DFT results

When ScIBr [P-1, No. 2] is calculated with r2SCAN+rVV10, the ρ_calc is 4.59 g/cc and the cohesive energy is 3.91 eV per atom. When Li4(BH4)I3 [P63mc] is calculated with r2SCAN, the ρ_calc is 2.86 g/cc and the cohesive energy is 3.00 eV per atom. When Cs3VSe4 [Pnma, No. 62] is calculated with r2SCAN+rVV10, the ρ_calc is 4.30 g/cc, the E_hull (compound itself excluded from the hull) is -71 meV per atom and the cohesive energy is 3.59 eV per atom. We ran optB86b-vdW on SnSiP [P-3m1, No. 164] and found that its ρ_calc is 4.27 g/cc, its E_hull (compound itself excluded from the hull) is 63 meV per atom and its N(EF) is 0.19 per eV per atom. When LaCuSn [P63/mmc, No. 194] is calculated with r2SCAN, the ρ_calc is 7.06 g/cc, the E_hull (compound itself excluded from the hull) is -50 meV per atom, the cohesive energy is 4.36 eV per atom and the N(EF) is 0.17 per eV per atom. We ran r2SCAN on La5DyAl2 [P21/m] and found that its ρ_calc is 6.22 g/cc, its E_hull (compound itself excluded from the hull) is 12 meV per atom and its N(EF) is 0.83 per eV per atom. When lead(II) sulfate [Cmcm, No. 63] is calculated with r2SCAN, the ρ_calc is 5.52 g/cc and the cohesive energy is 4.43 eV per atom. In experiments on PbSO4 (II), the density is 6.2866 g/cm³ (298 K). In experiments on PbSO4 (Pnma), the cohesive energy is 2390.4 kJ/mol (standard enthalpy of atomisation at 298 K). When Os2HfGa [Fm-3m, No. 225] is calculated with r2SCAN, the ρ_calc is 16.86 g/cc, the E_hull (compound itself excluded from the hull) is 145 meV per atom, the cohesive energy is 6.70 eV per atom and the N(EF) is 0.71 per eV per atom. We ran r2SCAN on Li2CuNbSe4 [P-42m, No. 111] and found that its ρ_calc is 3.65 g/cc, its E_hull (compound itself excluded from the hull) is 13 meV per atom and its cohesive energy is 3.93 eV per atom. When PbSbO2Cl [Cmcm] is calculated with r2SCAN, the ρ_calc is 6.93 g/cc, the E_hull (compound itself excluded from the hull) is -53 meV per atom and the cohesive energy is 3.92 eV per atom. As measured, it has a density of 7.02 g/cm³ (nadorite, single crystal, measured specific gravity). We ran r2SCAN on ScB2C [R-3m, No. 166] and found that its ρ_calc is 3.28 g/cc, its E_hull (compound itself excluded from the hull) is 179 meV per atom, its cohesive energy is 6.50 eV per atom and its N(EF) is 0.23 per eV per atom. When WO2F2·H2O [Pmn21, No. 31] is calculated with r2SCAN+rVV10, the ρ_calc is 4.55 g/cc, the E_hull (compound itself excluded from the hull) is 32 meV per atom and the cohesive energy is 4.95 eV per atom. We ran r2SCAN on Li4ScTaO6 [Immm, No. 71] and found that its ρ_calc is 4.79 g/cc, its E_hull (compound itself excluded from the hull) is 26 meV per atom and its cohesive energy is 5.81 eV per atom. When HfAs2Se2 [R-3m, No. 166] is calculated with r2SCAN+D4, the ρ_calc is 6.48 g/cc, the E_hull (compound itself excluded from the hull) is 10 meV per atom and the N(EF) is 0.15 per eV per atom. When Zr3B4 [Immm, No. 71] is calculated with r2SCAN, the ρ_calc is 6.20 g/cc, the E_hull (compound itself excluded from the hull) is 38 meV per atom, the cohesive energy is 6.85 eV per atom and the N(EF) is 0.41 per eV per atom. When antimonyl iodide [Cmce, No. 64] is calculated with vdW-DF3-opt2, the ρ_calc is 6.22 g/cc and the E_hull (compound itself excluded from the hull) is 16 meV per atom.